## Mg6GaSb [Pmm2]
PBEsol results
near-Fermi-level density of states (DOS, window half-width ≈ 0.4 eV): 0.435 states/eV per atom

## zinc-blende GaAs [F-43m], Si substituting for As, 1 in 16
PBE results
remark: doubtful
energy of substitution: 1.2 eV

## Bi2AlFeO6 [R3], Sc substituting for Fe, 1 in 4
PBE results
remark: not the ground state; doubtful: it includes the strain energy of another functional's geometry
energy of substitution: -5.7 eV

## (11-20)-oriented ordered Sn0.25Si0.75C surface [R3m], 8.1 Å film
HSEsol results
remark: doubtful: the step to a band edge, which was taken from another method's bands, may not hold here
computed bandgap: 0.7 eV

## YCl [R-3m], sheet, 1 layer
PET-OMat-S (machine-learned potential) results
remark: doubtful: it includes the strain energy of another functional's geometry
E_f: -1.6 eV atom⁻¹

## (11-20)-oriented InGaNSb surface [R3m], 7.7 Å film
r2SCAN results
computed direct band gap: 0.369 eV

## HFeO2 [Pmn21], substitutional gallium impurity at the iron site (Ga_Fe), 1 in 8
PBEsol results
remark: doubtful
per-atom volume change ΔV/V0: 1.770 %

## (001)-oriented ordered Sn0.5Ge0.5O2 surface [P21/c], 7.4 Å film
RPBE results
ionization energy: 7.1 eV

## (010)-oriented SnSi2Ge3 surface [Imm2], 6.1 Å film, hydrogen-capped
r2SCAN results
E_surf with the bulk solid and H2 molecules as reference states: 0.234 J m⁻²

## alpha-GeSe [Pnma], neutral Ge vacancy, 32-atom cell, Se-rich
rev-vdW-DF2 results
formation energy E_f: 1.0 eV

## Ta5NbC6 [P2/m]
PBEsol results
E_f: -0.7 eV atom⁻¹

## TaAl3 [Pm-3m], Cu substituting for Al, 1 in 24
MACE-MPA-0 (machine-learned potential) results
energy of substitution: -0.8 eV